Simulation summary

Task: estimate the SevenNet-l3i5 (machine-learned potential) result for the (001) surface of CsO4Br (space group I41/amd) (7.4 Å film).
Answer: surface energy 0.1 J/m2

Q: What does r2SCAN meta-GGA give for the trigonal MgCd2ZnSe4 (11-20) surface (space group P3m1) (film 10.5 angstroms in thickness)?
A: The surface energy is 0.3 J/m2.

Q: What does HISS give for the triclinic La6CN2 (110) surface (space group P-1) (film 12.4 angstroms in thickness) (remark: doubtful: it includes the strain energy of another functional's geometry)?
A: The surface energy is 0.7 J/m2.

Task: estimate the r2SCAN+SOC result for the cubic Ba3Pd4Zn4 (100) surface (space group I-43m) (film 7.9 angstroms in thickness).
Answer: surface energy 0.8 J/m2

Task: estimate the HSE06 hybrid DFT result for the tetragonal ZrPd2Au (100) surface (space group I4/mmm) (film 4.0 angstroms in thickness) (remark: doubtful: it includes the strain energy of another functional's geometry).
Answer: surface energy 1.9 J/m2

Q: What does PET-OMat-S (machine-learned potential) give for the rhombohedral V7W6 (10-11) surface (space group R-3m) (film 12.6 angstroms in thickness)?
A: The surface energy is 2.8 J/m2.

Q: What does BEEF-vdW give for the (110) surface of Pd2In (space group C2/m) (3.7 Å film) (remark: doubtful: it includes the strain energy of another functional's geometry)?
A: The surface energy is 1.2 J/m2.

Task: estimate the HSE06 hybrid DFT result for the (110) surface of IrPtSi (space group F-43m) (8.0 Å film) (remark: doubtful: it includes the strain energy of another functional's geometry).
Answer: surface energy 2.3 J/m2

Q: What does r2SCAN+SOC give for the (101) surface of Sc2Cu2Bi (space group P4/mbm) (8.4 Å film) (remark: doubtful: it includes the strain energy of another functional's geometry)?
A: The surface energy is 1.3 J/m2.

Task: estimate the r2SCAN meta-GGA result for the hexagonal Yb5Si3 (10-11) surface (space group P63/mcm) (film 4.8 angstroms in thickness) (remark: doubtful).
Answer: surface energy 1.0 J/m2

Q: What does MS-PBEl give for the tetragonal Y5AgIn4 (101) surface (space group P4/mmm) (film 10.5 angstroms in thickness) (remark: doubtful: it includes the strain energy of another functional's geometry)?
A: The surface energy is 1.2 J/m2.

Task: estimate the DFT (PBEsol) result for the (010) surface of LaInO3 (space group P21/m) (8.2 Å film).
Answer: surface energy 0.9 J/m2

Task: estimate the PET-OMat-S (machine-learned potential) result for the trigonal Mg3Y2Au4 (0001) surface (space group P-3m1) (film 9.5 angstroms in thickness).
Answer: surface energy 0.6 J/m2

Q: What does r2SCAN+SOC give for the orthorhombic CdZnS2 (010) surface (space group Pna21) (film 11.9 angstroms in thickness) (remark: doubtful: it includes the strain energy of another functional's geometry)?
A: The surface energy is 0.5 J/m2.

Q: What does HISS give for the rhombohedral ScZrPSe (11-20) surface (space group R3m) (film 5.5 angstroms in thickness) (remark: doubtful: it includes the strain energy of another functional's geometry)?
A: The surface energy is 1.3 J/m2.

Q: What does r2SCAN meta-GGA give for the (110) surface of ScZrRuGa (space group P4mm) (11.5 Å film)?
A: The surface energy is 1.8 J/m2.

Q: What does HSE06 hybrid DFT give for the (110) surface of BaIn3Bi2 (space group C2/m) (5.3 Å film) (remark: doubtful: it includes the strain energy of another functional's geometry)?
A: The surface energy is 0.3 J/m2.

Task: estimate the SevenNet-0 (machine-learned potential) result for the trigonal LaLuO3 (11-20) surface (space group P3m1) (film 7.5 angstroms in thickness).
Answer: surface energy 0.9 J/m2

Task: estimate the mBEEF result for the rhombohedral AlNbC2 (11-20) surface (space group R-3m) (film 7.8 angstroms in thickness) (remark: doubtful: it includes the strain energy of another functional's geometry).
Answer: surface energy 2.8 J/m2

Q: What does r2SCAN+D4 give for the trigonal HgBi2 (10-10) surface (space group P-3m1) (film 7.8 angstroms in thickness)?
A: The surface energy is 0.5 J/m2.

Task: estimate the PET-OMat-S (machine-learned potential) result for the tetragonal Fe4Pd4Ni5 (100) surface (space group I4/m) (film 4.7 angstroms in thickness).
Answer: surface energy 2.0 J/m2

Task: estimate the PET-OMat-S (machine-learned potential) result for the tetragonal UOSe (100) surface (space group P4/nmm) (film 5.7 angstroms in thickness).
Answer: surface energy 0.9 J/m2

Q: What does r2SCAN meta-GGA give for the tetragonal K5HBr4 (100) surface (space group I4/mmm) (film 9.2 angstroms in thickness)?
A: The surface energy is 0.2 J/m2.

Task: estimate the DFT (PBEsol) result for the hexagonal Zr3Ni4Si2 (10-10) surface (space group P-62m) (film 16.3 angstroms in thickness).
Answer: surface energy 2.4 J/m2